{"formula": "SiO2 (amorphous, densified)", "case": "one Ar atom", "xc": "r2SCAN+rVV10", "remark": "not checked against measurements; the glass is a bond-switching model", "permeation energy barrier ΔE_perm (top of the easiest pathway through the glass, with the free gas as zero), median value for 5 cells [eV]": 2.20, "E_top − E_gas for permeation, ZPE included (highest point of the easiest path through the glass above the free-gas level, 5-cell median) [eV]": 2.23, "median diffusion barrier over 5 cells (highest point on the lowest-barrier path through the glass, relative to the lowest-energy site) [eV]": 2.17, "diffusion barrier height ΔE‡ + ΔZPE (highest point of the easiest path through the glass minus the lowest site, median of 5 cells) [eV]": 2.19}
{"formula": "gaseous Ir(dmae)2", "case": "name: bis(2-dimethylaminoethoxo)iridium", "xc": "ωB97M-V//ωB97X-D3(BJ)", "remark": "spin-contaminated", "Ir 5d character of the orbital vacated on vertical ionization [%]": 68, "O 2p character of the orbital vacated on vertical ionization [%]": 27, "RMS radius of the vertically ionized orbital [Å]": 1.5}
{"formula": "the gas-phase ion-pair formation e⁻ + GeF3(OH) → GeF3⁺ + OH⁻ + e⁻", "xc": "ωB97M-V//ωB97X-D3(BJ)", "remark": "not checked against measurements", "0 K thermochemical threshold energy [eV]": 12.75}
{"formula": "amorphous 3:1:1 indium-gallium-zinc oxide", "case": "O atom (neighbours Ga at 1.99 Å (which has 5 O), In at 2.11 Å (6 O), In at 2.15 Å (6 O), In at 2.24 Å (6 O)), non-defective cell, melt-quench realization 4, spectrum broadened by 1 eV, photon energies calibrated using the experimental ZnO peak", "xc": "r2SCAN with a full core hole", "remark": "such values missed their lab check; a learned potential made the glass", "leading-edge position of the O K-edge XAS at σ_abs = 0.25 Mb [eV]": 532.41, "O K-edge XAS centroid (528–548 eV) [eV]": 538.43, "oxygen K-edge absorption peak energy (1st of 2 peaks) [eV]": 534.4, "position of the 2nd of 2 oxygen K-edge absorption peaks [eV]": 538.8}
{"formula": "TaSi2", "sg": "P6222", "case": "Mn_{Ta} defect, chemical-potential range limited by precipitation of the pure elements or by vacancies forming spontaneously, without other compounds as competing phases", "xc": "DFT (r2SCAN)", "remark": "not checked against measurements", "solution energy of Mn under Ta-rich conditions, relative to bulk Mn [eV]": 1.54, "solution energy of Mn under Si-rich conditions, relative to bulk Mn [eV]": 0.17}
{"formula": "surface-bound Mo(CH3C(CH2)(CH3)N) on molybdenum (111)", "xc": "RPBE//rev-vdW-DF2", "remark": "the same calculation in rev-vdW-DF2 missed its lab check", "formation energy (reference phases: Mo(s), CH4(g), NH3(g), H2(g)) [eV]": 3.67}
{"formula": "ZrRhGe", "sg": "Pnma", "case": "r2SCAN structure, axes b < a < c", "xc": "r2SCAN + SOC", "ballistic conductance per unit area across the (001) plane [×10¹⁵ S/m²]": 0.454, "ballistic conductance per unit area across the (100) plane [×10¹⁵ S/m²]": 0.355, "ballistic conductance per unit area across the (010) plane [×10¹⁵ S/m²]": 0.450, "ballistic conductance per unit area across the (110) plane [×10¹⁵ S/m²]": 0.432, "ballistic conductance per unit area across the (101) plane [×10¹⁵ S/m²]": 0.411, "ballistic conductance per unit area across the (011) plane [×10¹⁵ S/m²]": 0.473}
{"formula": "polar o-phase (Pca21) ZrO2 (101) film with 4 layers of metal ions and vacuum on both sides", "case": "polar axis ∥ c, adsorbate-free", "xc": "r2SCAN+rVV10", "remark": "not checked against measurements", "average bond length of 2-fold coordinated O at the negative polar surface [Å]": 2.00, "mean net atomic charge from Bader analysis for oxygen bonded to 2 cations on the face at the negative end of the polarisation [e]": -1.25, "average bond length of 3-fold coordinated O at the negative polar surface [Å]": 2.13, "mean net atomic charge from Bader analysis for oxygen bonded to 3 cations on the face at the negative end of the polarisation [e]": -1.31}
{"formula": "Al(111) with 8.2 H per nm² on its terrace", "case": "etch step *AlH2 + *H → AlH3(g) (the Al is an adatom, and takes H from the terrace), 1.10 nm² cell", "xc": "RPBE//r2SCAN+rVV10", "remark": "not checked against measurements; a higher saddle may lie on the way; other bonds change too", "forward activation energy [eV]": -0.10, "reverse barrier from the adsorbed products [eV]": 0.18, "effective barrier including desorption, defined as the largest rise from any state to a later state [eV]": 0.34}
{"formula": "gaseous Ir(thd)(CO)⁺", "case": "doublet, cation of: carbonyl(2,2,6,6-tetramethyl-3,5-heptanedionato)iridium", "xc": "ωB97X-D3(BJ)", "q_Hirshfeld(Ir) [e]": 0.57, "Hirshfeld charge on the 2,2,6,6-tetramethyl-3,5-heptanedionato ligand [e]": 0.26, "total Hirshfeld charge of the carbon monoxide ligand [e]": 0.16, "integrated spin density on the Ir atom (Hirshfeld partitioning)": 0.98, "Hirshfeld spin population on the 2,2,6,6-tetramethyl-3,5-heptanedionato ligand": 0.01, "sum of Hirshfeld spin populations on C and O of the carbonyl ligand": 0.00}
{"formula": "amorphous carbon-doped silicon oxide (SiCOH) with a methyl/Si molar ratio of two thirds (represented by Si27C18O45H54)", "case": "reaction Si-O + HBr → Si-Br + H-O of one molecule with one Si-O bond, mean of representative bonds, n = 3", "xc": "rev-vdW-DF2 on r2SCAN+rVV10 geometries", "remark": "the same calculation in r2SCAN+rVV10 missed its lab check on reaction energies; the glass is a bond-switching model", "ΔE_r with respect to the isolated gas molecule and the empty glass host (exothermic if < 0) [eV]": 0.58}
{"formula": "bare Ru(0001)", "case": "(cyclopentadienyl)tris(dimethylamido)hafnium adsorbed on a full inhibitor layer of methanethiol (bound by MeSH → CH3S* + ½ H2; 6.3 per nm²), less one molecule per cell,, 1.57 nm² cell, gas at 10 Pa", "xc": "transition-state theory on rev-vdW-DF2//r2SCAN+rVV10", "remark": "not checked against measurements; with estimated vibrations", "lg θ_eq for molecular adsorption at 250 °C, with no reactions considered": -10.3}
{"formula": "dissociation of adsorbed H2 into 2 adsorbed H atoms on Rh(211) at a H precoverage of 15.0 nm⁻²", "case": "surface cell area 1.07 nm²", "xc": "r2SCAN+rVV10//rev-vdW-DF2", "remark": "not checked against measurements; a pose with a barely broken bond is lower; an adsorbed state may be short-lived; only a state on top of the layer, and a chemisorbed one may have been missed; it may split as it lands; the slab's lower magnetic state isn't used", "surface reaction energy ΔE, each adsorbate in its own cell [eV]": -0.91}
{"formula": "the gas-phase reaction RuCp(allyl)(CO) + NH3 → RuCp(NH2)(CO) + propene", "xc": "r2SCAN-D4//PBE0-D3(BJ)", "remark": "not checked against measurements; the saddle lies below the separated products; the barrier from the reactants' complex may be much higher", "single-step enthalpy of the transition state relative to separated reactants at 298 K [kJ/mol]": 76.3}
{"formula": "180° DW on (11-20) in wurtzite-type Al0.583Y0.417N", "case": "armchair inversion domain boundary, single random configuration of 240 sites", "xc": "PBEsol on r2SCAN+rVV10 geometries", "remark": "not checked against measurements", "DW energy [mJ/m²]": 148, "mean energy barrier for one-step propagation of a planar domain wall [mJ/m²]": 148}
{"formula": "pristine Cu(111)", "case": "tetrakis(ethylmethylamido)hafnium adsorbed on a full inhibitor layer of acetic acid (bound by AcOH → C2H3O2* + ½ H2; 6.7 per nm²), 1.48 nm² supercell", "xc": "rev-vdW-DF2//r2SCAN+rVV10", "remark": "not checked against measurements", "molecular E_ads, negative for exothermic adsorption [eV]": -0.50}